First-principles data

At the DFT (LDA) level, a Hg-for-Zn substitution in Zr<sub>2</sub>Cu<sub>2</sub>Zn in P4/mbm (1 in 6) shows a near-Fermi-level density of states (DOS, window half-width ≈ 0.4 eV) of 0.920 states/eV per atom.